DFT results

mixed-valence perovskite CsAuI3 by HSE06+D3 => formation enthalpy -0.77 eV/atom